First-principles data

compound & space group & case & method & remark & result \\
\hline
Ni2Al5 & C2/m & - & r2SCAN+rVV10 & - & N(E) within ~0.2 eV of E$_F$ 0.328 states/eV per atom \\
MoWSi$_4$ & - & (100) slab, ~8 Å thick ({001} of the parent tetragonal lattice), outermost Si replaced by Al & WC & - & N(E) within ~0.2 eV of E$_F$ 0.765 states/eV per atom \\
rhombohedral AuPd & R-3m & (11-20) surface plane, film thickness 7.0 Å & PBE & - & N(E) within ~0.2 eV of E$_F$ 0.666 states/eV per atom \\
NiMoSi & - & (110) slab, around 10 Å in thickness, indices relative to the ordered structure's axes, outermost Mo exchanged for V & PBE & - & N(E) within ~0.2 eV of E$_F$ 1.304 states/eV per atom; spin polarization near E$_F$ 36.56 %; largest local magnetic moment (spin contribution) 1.645 μ_B \\
ThCr2Si2-type Co$_2$SrP$_2$ & - & (101) surface plane, film thickness 10.6 Å & LDA & - & N(E) within ~0.2 eV of E$_F$ 0.670 states/eV per atom \\
Co2GaAl & P4/mmm & (110) surface, 10.1 Å film & LDA & - & N(E) within ~0.2 eV of E$_F$ 0.661 states/eV per atom \\
hexagonal niobium disulfide & P6$_3$/mmc & - & PBE+D3(BJ) & - & N(E) within ~0.2 eV of E$_F$ 0.854 states/eV per atom \\
cubic iron & Fm-3m & (001) surface plane, film thickness 18.7 Å & PBEsol & doubtful & N(E) within ~0.2 eV of E$_F$ 1.803 states/eV per atom \\
tetragonal NiCo$_2$Si$_6$ & I4/mmm & (100) surface plane, film thickness 5.7 Å & r2SCAN+rVV10 & - & N(E) within ~0.2 eV of E$_F$ 0.472 states/eV per atom \\
orthorhombic Al$_4$RuMo & Cmmm & (100) surface plane, film thickness 6.8 Å & r2SCAN+rVV10 & - & N(E) within ~0.2 eV of E$_F$ 0.707 states/eV per atom \\
K & Im-3m & (111) surface, 16.8 Å film & r2SCAN & - & N(E) within ~0.2 eV of E$_F$ 0.860 states/eV per atom \\
trigonal TaGeSi & P3$_2$12 & (0001) surface plane, film thickness 13.4 Å & r2SCAN & - & N(E) within ~0.2 eV of E$_F$ 0.597 states/eV per atom \\
sodium thallide & - & (001) slab, ~8 Å thick, outermost Na replaced by Rb & revPBE+D3(BJ) & - & N(E) within ~0.2 eV of E$_F$ 0.695 states/eV per atom \\
monoclinic Ni$_3$Fe$_2$ & C2/m & (100) surface plane, film thickness 7.1 Å & r2SCAN & - & N(E) within ~0.2 eV of E$_F$ 0.896 states/eV per atom; spin polarization near E$_F$ -67.72 %; largest local magnetic moment (spin contribution) 3.044 μ_B \\
α-PdBi$_2$ & C2/m & (110) surface plane, film thickness 8.2 Å & PBEsol & - & N(E) within ~0.2 eV of E$_F$ 0.488 states/eV per atom \\
orthorhombic Al$_2$NiPt & Pmn2$_1$ & (100) surface plane, film thickness 8.3 Å & PBEsol & - & N(E) within ~0.2 eV of E$_F$ 0.451 states/eV per atom \\
hexagonal TaHfN$_2$ & P-6m2 & (11-20) surface plane, film thickness 6.0 Å & r2SCAN & - & N(E) within ~0.2 eV of E$_F$ 0.365 states/eV per atom \\
palladium & - & (110) slab, ~8 Å thick, outermost Pd replaced by Ag & PBEsol & - & N(E) within ~0.2 eV of E$_F$ 1.292 states/eV per atom \\
Al$_5$Cu & - & (001) slab, film thickness ~13 Å, {111}-oriented with respect to the parent cubic axes & PBE & - & N(E) within ~0.2 eV of E$_F$ 0.379 states/eV per atom \\
hcp silver & - & (0001) surface plane, film thickness 16.4 Å & SCC-DFTB (tight binding) & - & N(E) within ~0.2 eV of E$_F$ 0.345 states/eV per atom \\
rhombohedral CoPtOSe & R3m & - & PBEsol & doubtful & N(E) within ~0.2 eV of E$_F$ 0.415 states/eV per atom \\
trigonal Si$_3$C & P3m1 & (11-20) surface plane, film thickness 5.1 Å & PBE & - & N(E) within ~0.2 eV of E$_F$ 0.477 states/eV per atom \\
hexagonal SrIn$_3$ & P6$_3$/mmc & - & WC & doubtful & N(E) within ~0.2 eV of E$_F$ 0.486 states/eV per atom \\
hexagonal HfSe & P-6m2 & (11-20) surface plane, film thickness 5.2 Å & PBEsol & doubtful & N(E) within ~0.2 eV of E$_F$ 0.782 states/eV per atom \\